Compound	Space group	Theory	Result
Au6Mg2Ca	Immm, #71	r²SCAN	ε2 at 0.5 eV excluding the intraband (Drude) term 69; ε2 at 0.75 eV excluding the intraband (Drude) term 35; ε2 at 1 eV excluding the intraband (Drude) term 27; ε2 at 1.25 eV excluding the intraband (Drude) term 25; ε2 at 1.5 eV excluding the intraband (Drude) term 20; ε2 at 2 eV excluding the intraband (Drude) term 14
SnInSr	P-6m2, #187	r²SCAN	ε2 at 0.5 eV excluding the intraband (Drude) term 2.3; ε2 at 0.75 eV excluding the intraband (Drude) term 26; ε2 at 1 eV excluding the intraband (Drude) term 15; ε2 at 1.25 eV excluding the intraband (Drude) term 12; ε2 at 1.5 eV excluding the intraband (Drude) term 11; ε2 at 2 eV excluding the intraband (Drude) term 19
RhCoY2	P4/mmm, #123	r²SCAN	ε2 at 0.5 eV excluding the intraband (Drude) term 46; ε2 at 0.75 eV excluding the intraband (Drude) term 55; ε2 at 1 eV excluding the intraband (Drude) term 48; ε2 at 1.25 eV excluding the intraband (Drude) term 38; ε2 at 1.5 eV excluding the intraband (Drude) term 29; ε2 at 2 eV excluding the intraband (Drude) term 19
HfFe4Cu	F-43m	r²SCAN	ε2 at 3 eV excluding the intraband (Drude) term 13; ε2 at 5 eV excluding the intraband (Drude) term 8.9
L12 Pb3Na	-	r²SCAN	ε2 at 3 eV excluding the intraband (Drude) term 4.9; ε2 at 5 eV excluding the intraband (Drude) term 4.8
Cr2GeC	R-3m	r²SCAN	ε2 at 3 eV excluding the intraband (Drude) term 15; ε2 at 5 eV excluding the intraband (Drude) term 11
Ag3OF	C2/m, #12	r²SCAN	ε2 at 0.5 eV excluding the intraband (Drude) term 0.62; ε2 at 0.75 eV excluding the intraband (Drude) term 2.4; ε2 at 1 eV excluding the intraband (Drude) term 2.0; ε2 at 1.25 eV excluding the intraband (Drude) term 2.6; ε2 at 1.5 eV excluding the intraband (Drude) term 3.9; ε2 at 2 eV excluding the intraband (Drude) term 4.6
Ni6Nb2Ta5	R-3m, #166	r²SCAN	ε2 at 0.5 eV excluding the intraband (Drude) term 124; ε2 at 0.75 eV excluding the intraband (Drude) term 94; ε2 at 1 eV excluding the intraband (Drude) term 57; ε2 at 1.25 eV excluding the intraband (Drude) term 41; ε2 at 1.5 eV excluding the intraband (Drude) term 33; ε2 at 2 eV excluding the intraband (Drude) term 23
Mn2CuS4	Fd-3m, #227	r²SCAN	ε2 at 3 eV excluding the intraband (Drude) term 8.6; ε2 at 5 eV excluding the intraband (Drude) term 4.8
SnZr4SbN2	P-6m2, #187	r²SCAN	ε2 at 0.5 eV excluding the intraband (Drude) term 43; ε2 at 0.75 eV excluding the intraband (Drude) term 45; ε2 at 1 eV excluding the intraband (Drude) term 34; ε2 at 1.25 eV excluding the intraband (Drude) term 30; ε2 at 1.5 eV excluding the intraband (Drude) term 22; ε2 at 2 eV excluding the intraband (Drude) term 20
PdMgSc2	P4/mmm, #123	r²SCAN	ε2 at 0.5 eV excluding the intraband (Drude) term 80; ε2 at 0.75 eV excluding the intraband (Drude) term 39; ε2 at 1 eV excluding the intraband (Drude) term 27; ε2 at 1.25 eV excluding the intraband (Drude) term 23; ε2 at 1.5 eV excluding the intraband (Drude) term 19; ε2 at 2 eV excluding the intraband (Drude) term 13
Co2Sc2Pa	Immm, #71	r²SCAN	ε2 at 0.5 eV excluding the intraband (Drude) term 35; ε2 at 0.75 eV excluding the intraband (Drude) term 27; ε2 at 1 eV excluding the intraband (Drude) term 25; ε2 at 1.25 eV excluding the intraband (Drude) term 28; ε2 at 1.5 eV excluding the intraband (Drude) term 28; ε2 at 2 eV excluding the intraband (Drude) term 29
Mg6In2N	Fm-3m	r²SCAN	ε2 at 3 eV excluding the intraband (Drude) term 12; ε2 at 5 eV excluding the intraband (Drude) term 2.8
In4AgCu	I4/mcm, #140	r²SCAN	ε2 at 0.5 eV excluding the intraband (Drude) term 112; ε2 at 0.75 eV excluding the intraband (Drude) term 56; ε2 at 1 eV excluding the intraband (Drude) term 49; ε2 at 1.25 eV excluding the intraband (Drude) term 49; ε2 at 1.5 eV excluding the intraband (Drude) term 44; ε2 at 2 eV excluding the intraband (Drude) term 25
Ag6Ca2Sr	P6/mmm, #191	r²SCAN	ε2 at 0.5 eV excluding the intraband (Drude) term 35; ε2 at 0.75 eV excluding the intraband (Drude) term 8.6; ε2 at 1 eV excluding the intraband (Drude) term 7.3; ε2 at 1.25 eV excluding the intraband (Drude) term 21; ε2 at 1.5 eV excluding the intraband (Drude) term 17; ε2 at 2 eV excluding the intraband (Drude) term 10
La6Ge2SeS3	C2/m, #12	r2SCAN+rVV10	ε2 at 3 eV excluding the intraband (Drude) term 6.0; ε2 at 5 eV excluding the intraband (Drude) term 6.5
CaPt5Sn2	Immm	r²SCAN	ε2 at 0.5 eV excluding the intraband (Drude) term 57; ε2 at 0.75 eV excluding the intraband (Drude) term 56; ε2 at 1 eV excluding the intraband (Drude) term 38; ε2 at 1.25 eV excluding the intraband (Drude) term 28; ε2 at 1.5 eV excluding the intraband (Drude) term 25; ε2 at 2 eV excluding the intraband (Drude) term 25
IrOsCsP2	I-4m2, #119	r²SCAN	ε2 at 3 eV excluding the intraband (Drude) term 11; ε2 at 5 eV excluding the intraband (Drude) term 4.8
CuPd2As	Fm-3m, #225	r²SCAN	ε2 at 0.5 eV excluding the intraband (Drude) term 49; ε2 at 0.75 eV excluding the intraband (Drude) term 34; ε2 at 1 eV excluding the intraband (Drude) term 28; ε2 at 1.25 eV excluding the intraband (Drude) term 14; ε2 at 1.5 eV excluding the intraband (Drude) term 8.7; ε2 at 2 eV excluding the intraband (Drude) term 13
SnInY4N2	P-6m2, #187	r²SCAN	ε2 at 3 eV excluding the intraband (Drude) term 7.9; ε2 at 5 eV excluding the intraband (Drude) term 6.6
Ga4HfSc	Immm, #71	r²SCAN	ε2 at 3 eV excluding the intraband (Drude) term 20; ε2 at 5 eV excluding the intraband (Drude) term 13
MoTaTe4	Pmn21, #31	r2SCAN+rVV10	ε2 at 0.5 eV excluding the intraband (Drude) term 19; ε2 at 0.75 eV excluding the intraband (Drude) term 19; ε2 at 1 eV excluding the intraband (Drude) term 20; ε2 at 1.25 eV excluding the intraband (Drude) term 14; ε2 at 1.5 eV excluding the intraband (Drude) term 11; ε2 at 2 eV excluding the intraband (Drude) term 11
Sc2BaS3	P-3m1, #164	r²SCAN	ε2 at 0.5 eV excluding the intraband (Drude) term 44; ε2 at 0.75 eV excluding the intraband (Drude) term 11; ε2 at 1 eV excluding the intraband (Drude) term 4.7; ε2 at 1.25 eV excluding the intraband (Drude) term 3.1; ε2 at 1.5 eV excluding the intraband (Drude) term 1.9; ε2 at 2 eV excluding the intraband (Drude) term 1.4
Al12IrSc4	Im-3m, #229	r²SCAN	ε2 at 3 eV excluding the intraband (Drude) term 16; ε2 at 5 eV excluding the intraband (Drude) term 9.8
OsAgAc2O8	P-1, #2	r²SCAN	ε2 at 0.5 eV excluding the intraband (Drude) term 0.32; ε2 at 0.75 eV excluding the intraband (Drude) term 0.73; ε2 at 1 eV excluding the intraband (Drude) term 0.86; ε2 at 1.25 eV excluding the intraband (Drude) term 1.7; ε2 at 1.5 eV excluding the intraband (Drude) term 2.8; ε2 at 2 eV excluding the intraband (Drude) term 7.4
GaNi4Ge	Pmc21, #26	r²SCAN	ε2 at 0.5 eV excluding the intraband (Drude) term 75; ε2 at 0.75 eV excluding the intraband (Drude) term 77; ε2 at 1 eV excluding the intraband (Drude) term 48; ε2 at 1.25 eV excluding the intraband (Drude) term 31; ε2 at 1.5 eV excluding the intraband (Drude) term 26; ε2 at 2 eV excluding the intraband (Drude) term 16
Bi2Pt3S2	I213, #199	r²SCAN	ε2 at 0.5 eV excluding the intraband (Drude) term 64; ε2 at 0.75 eV excluding the intraband (Drude) term 40; ε2 at 1 eV excluding the intraband (Drude) term 31; ε2 at 1.25 eV excluding the intraband (Drude) term 23; ε2 at 1.5 eV excluding the intraband (Drude) term 21; ε2 at 2 eV excluding the intraband (Drude) term 18
Mo2La2N5	P4/mmm, #123	r²SCAN	ε2 at 3 eV excluding the intraband (Drude) term 9.6; ε2 at 5 eV excluding the intraband (Drude) term 6.5
Zn3Pt2Ca4	C2/m, #12	r²SCAN	ε2 at 0.5 eV excluding the intraband (Drude) term 66; ε2 at 0.75 eV excluding the intraband (Drude) term 44; ε2 at 1 eV excluding the intraband (Drude) term 35; ε2 at 1.25 eV excluding the intraband (Drude) term 24; ε2 at 1.5 eV excluding the intraband (Drude) term 21; ε2 at 2 eV excluding the intraband (Drude) term 13
In2Au5Ge2	C2/m, #12	r²SCAN	ε2 at 3 eV excluding the intraband (Drude) term 8.4; ε2 at 5 eV excluding the intraband (Drude) term 4.5
Ta2Ga3Al	C2/m	r²SCAN	ε2 at 3 eV excluding the intraband (Drude) term 22; ε2 at 5 eV excluding the intraband (Drude) term 13
Hf4C2Bi	R-3m	r²SCAN	ε2 at 3 eV excluding the intraband (Drude) term 8.3; ε2 at 5 eV excluding the intraband (Drude) term 8.6